Crystal, Space group, Functional, Result, observed
Cu1 Li1 Mg1 Si1, F-43m, DFT (PBE), net moment 0.00 μB per atom, -
Cu1 S2 Y1, P2_12_12_1, HSE06 hybrid DFT, theoretical band gap 2.09 eV, -
Cu1 F6 Sr2, P2_1, r2SCAN meta-GGA, net moment 0.00 μB per atom, -
F8 Mn3, C2/m, r2SCAN+U, net moment 0.00 μB per atom, -
Ba2 F12 Rb2 V3, R-3, r2SCAN+rVV10, density 4.76 g/cm³; energy above competing phases 78 meV/atom; cohesive energy 5.06 eV/atom, -
As1 Ca1 K1, P6_3/mmc, HSE06 hybrid DFT, theoretical least direct gap 1.51 eV, -
NbSn2, Fddd, r2SCAN meta-GGA, shear modulus 49 GPa; Young's modulus 127 GPa, -
Li1 S2 Sc1, R-3m, HSE06 hybrid DFT, bulk modulus in HSE06 58 GPa; shear modulus in HSE06 39 GPa; Young's modulus in HSE06 95 GPa, -
Cr2 Eu1 K1 O6, P4/mmm, r2SCAN meta-GGA, net moment 0.00 μB per atom, -
Cd1 Mg1 S2, P2_13, r2SCAN meta-GGA, density 3.79 g/cm³; energy above competing phases 126 meV/atom; cohesive energy 3.29 eV/atom, -
As1 Pt1 Y1, P6_3/mmc, r2SCAN meta-GGA, shear modulus 49 GPa; Young's modulus 130 GPa, -
Rb1 S3 Ta1, Pna2_1, r2SCAN meta-GGA, volume 29.4 Å³ per atom, -
Mn1 O3 Pt1, R-3, r2SCAN+rVV10, density 8.84 g/cm³; energy above competing phases 248 meV/atom; cohesive energy 4.83 eV/atom, -
Li1 O4 Sc1 Zr1, Pmc2_1, r2SCAN meta-GGA, volume 11.9 Å³ per atom, -
Cl2 Cr1, I4_1/amd, r2SCAN+U, density 2.83 g/cm³; energy above competing phases -88 meV/atom, Cl2 Cr1 (Pnnm): density 2.88 g/cm³ (298 K)
Fe1 Pt1 Sn2, P-3m1, DFT (PBE), net moment 0.00 μB per atom, -